Computed values

crystal, theory, remark, result
crystalline VN on amorphous Al2O3 with 7 O/nm² between them, r2SCAN, a learned potential made the glass, electrode work function (WF) after interface cleavage 6.493 eV
Mo(110) bonded to Ta-terminated Ta2N(10−11), r²SCAN+rVV10, -, W_sep 4.85 J m⁻²; interfacial work of adhesion (bounded above by 2γ of the metal) 4.85 J m⁻²; Young–Dupré contact angle 64 degrees; interfacial spacing d 1.86 Å
α-CaF2(110)/rhombohedral BiFeO3(11-20) heterointerface, r²SCAN+rVV10 with HSE06 band edges, -, VBO (film relative to the substrate) -3.11 eV; CBO (film relative to the substrate) 3.00 eV
NbAu2 on top of O-terminated diamond(111), r²SCAN with HSE06 band edges, this method failed its lab check, electron barrier height 3.66 eV; hole barrier height 1.64 eV
hexagonal Tm(0001)/trigonal SnS2(0001), r²SCAN+rVV10, this method failed a lab check: work of separation, W_sep 4.42 J m⁻²
Ta2Si on 6H-SiC(000-1), r2SCAN, -, interfacial energy 2.12 J m⁻²
face-centered cubic Rh(100)/hexagonal La(0001), r²SCAN+rVV10, -, W_sep 4.48 J m⁻²; shortest interatomic distance across the interface 2.48 Å; contact potential 1.77 eV
bcc Cs(110)/hexagonal InN(11-20), r²SCAN+rVV10, this method failed a lab check: work of separation, W_sep 0.83 J m⁻²